Simulation summary

formula, space group, system, theory, remark, result
α-quartz SiO2, P3221, "B on Si's site next to Sn on Si's site, charge -1", r2SCAN, -, q_Bader(O) for one atom 3.1 Å from the defect center -1.46 e; q_Bader(Si) for one atom 3.2 Å from the defect center 3.22 e; q_Bader(Si) for one atom 3.5 Å from the defect center 3.22 e; q_Bader(Si) for one atom 3.7 Å from the defect center 3.22 e; q_Bader(Si) for one atom 3.8 Å from the defect center 3.22 e; q_Bader(Si) for one atom 4.1 Å from the defect center 3.22 e
hydroxylated (-111) face of monoclinic-phase HfO2 bearing 2.3 terminal and 2.3 bridging OH groups per square nanometer, -, "surface O atom (bonded to 3 Hf, and to Si of the adsorbate; 1.3 Å below the adsorbate-free surface's top heavy atom) beside the adsorbed product of the step O-H* + Si(OEt)4 → O-Si(OEt)3* + EtOH, θ = 0.76 nm⁻²", r²SCAN on r²SCAN+rVV10 geometries, the product may have lower forms, "net Bader charge of the oxygen atom in the ground state -1.44 e; QTAIM charge of O in the presence of the core hole, including the hole's charge -0.87 e"